According to r2SCAN+rVV10, the band of the bend of OH bonded to Si (the highest in wavenumber of 3 such; one mode per cell) at the reacting site after the step O-Ru(C5H5)(CO)2* + H2O → O-Ru(OH)(CO)2* + CpH (earlier: RuCpEt(CO)2 binds at O-H and loses Et as C2H6) on SiO₂(101) (α-cristobalite, 4.9 single silanols/nm²) (cell covering 1.6 square nanometres) (remark: not checked against measurements; the product may have lower forms) has an infrared band strength per cell for out-of-plane polarisation of 0.7 km/mol.